Q: What does optB88-vdW//rev-vdW-DF2 give for CH₂COH on Ir(111) (remark: the same calculation in rev-vdW-DF2 missed its lab check)?
A: The formation energy (gas-phase references: CH₄, H₂O, H₂) is 1.60 eV.

Q: What does PBEsol on HSE06 geometries give for C on Si's site next to Sb on Si's site in diamond cubic Si [Fd-3m] (charge 0, spin 1/2, about C3v symmetry, nucleus: Si with 4 Si at 2.35 to 2.37 Å, 5.63 Å from the atom with the most spin, mean of 3 alike)?
A: The ∫(ρ↑ − ρ↓) dV over the atom's Voronoi cell is 0.010 electrons.

Task: estimate the r2SCAN+rVV10 result for the reaction O-H* + Ru(EtCp)2 → O-Ru(EtCp)* + EtCpH (Ru(EtCp)2 = bis(ethylcyclopentadienyl)ruthenium) at a full inhibitor layer of butylphosphonic acid (bound by BuPO3H2 + OH* → PC4H10O3* + H2O; 1.4 per nm²), less one molecule per cell, on amorphous WO3 with 4.1 OH per nm² (a model of tungsten's native oxide) (1.46 nm² cell) (remark: not checked against measurements; one patch of a glass that a learned potential made).
Answer: ΔEr for forming the adsorbed products from the non-interacting reactants -0.39 eV

Task: estimate the r²SCAN result for HfO₂ (polar orthorhombic Pca2₁) doped with Ba on 3.12% of the cation sublattice and charge-balanced by vacancies on 1.56% of O sites (ε = -2% (biaxial), (111) film, Hf₃₁BaO₆₃ SQS supercell, uniform P reversal, spacer and polar layers trading places) (remark: not checked against measurements).
Answer: activation barrier for ferroelectric switching 61.0 meV per formula unit, energy of the switched state relative to the initial state, with the dopant sites unchanged 40.6 meV per formula unit and Psp (half the switching charge along c) 50.2 μC/cm2

Task: estimate the r2SCAN-D4//ωB97X-D3(BJ) result for the gas-phase addition WOF4 + N2H4 → W(NH2NH)(OH)F4 (remark: not checked against measurements).
Answer: ΔH‡ (298 K, singlet path, vs. separated reactants) 17.9 kJ mol⁻¹

Q: What does r²SCAN give for interstitial H in zinc-blende ZnSe [F-43m] (charge +1, C3v symmetry, local vibrational mode: the highest of 2, mainly a stretch of Se-H)?
A: The anharmonic fundamental wavenumber without mode coupling is 2215 cm-1, the anharmonic v = 0 → 2 transition wavenumber is 4340 cm-1, the anharmonically corrected fundamental band position after H-to-D exchange is 1595 cm-1, the anharmonic isotopic frequency ratio ν_H/νD is 1.388 and the anharmonic frequency shift relative to the harmonic value is -4.4 %.

Q: What does PBE0-D3(BJ)//ωB97X-D3(BJ) give for gaseous Nb(OMe) (name: methoxoniobium) (remark: the singlet is spin-contaminated, so the true gap may differ much)?
A: The electronic energy difference (singlet minus quintet) is 0.84 eV.

Task: estimate the optB88-vdW//r2SCAN+rVV10 result for tricarbonyl(trimethylenemethane)ruthenium adsorbed on a full inhibitor layer of butanethiol (bound by BuSH → C4H9S* + ½ H2; 6.1 per nm²), less one molecule per cell, on bare Cu(111) surface (A = 1.48 nm² per cell) (remark: not checked against measurements).
Answer: E_ads of the molecule (negative = bound) -0.76 eV

Q: What does ωB97M-V//r2SCAN+rVV10 give for Hf(NEtMe)4 adsorbed on amorphous InGaZnO4 with 6.9 OH per nm² (molecular adsorbate, areal density 0.43 nm⁻²) (remark: not checked against measurements; one small patch, and a learned potential made the glass; the surface is metastable, as it has a lower form; at best metastable, as a reacted form is lower in r2SCAN+rVV10)?
A: The adsorption energy E_ads (negative = exothermic) is -2.61 eV.

Q: What does r²SCAN give for cubic C [Fd3̄m] (relaxed [100] tensile loading at a fixed hydrostatic pressure of −2 GPa, stress and strain measured from equilibrium at that pressure)?
A: The lateral strain normal to both the tensile axis and [010] at 1% elongation is -0.1 %, the lateral strain normal to both the tensile axis and [010] at 2.5% elongation is -0.2 %, the lateral strain normal to both the tensile axis and [010] at 5% elongation is -0.3 %, the lateral strain normal to both the tensile axis and [010] at 7.5% elongation is -0.4 %, the lateral strain normal to both the tensile axis and [010] at 10% elongation is -0.4 % and the lateral strain normal to both the tensile axis and [010] at 12.5% elongation is -0.4 %.

Task: estimate the RPBE on rescaled r2SCAN geometries result for an isolated 1.1 nm thick (111) slab of cubic Rh [Fm3̄m] (slab of 5 atomic layers, ordered H adlayer (8 atoms/nm²) on the top surface) (remark: this method missed its lab check on elements' work functions).
Answer: WF (avg. of top and bottom faces) 5.06 eV

Q: What does ωB97M-V/SMD//B3LYP-D4 with 12 explicit outer waters and a learned potential's vibrations give for the aqueous conversion of [MoO3(C2H3O2)(C2H4O2)]⁻ (octahedral, singlet, ligand bound by 3 carboxyl O, protonated at carboxyl O) to [MoO2(C2H3O2)2(OH)]⁻ (octahedral, singlet, ligand bound by 3 carboxyl O) (balanced by liquid water; ligand, in any protonation state: acetate) (remark: not checked against measurements; unsure by about 10 kJ/mol)?
A: The standard free energy change ΔG° at 25 °C is 28.0 kJ mol⁻¹.